WRuO4 [Cmmm]
functional: DFT (PBEsol)
average volume per atom: 10.7 Å^3/atom